Calculated properties

GGA-PBEsol run on GB diffusion of Ga in the Σ5 (310)[001] symmetric tilt GB of fcc Au (remark: the same calculation in r2SCAN missed its lab check) finished: segregation energy relative to the most stable site in bulk Au (negative = favourable) = -0.56 eV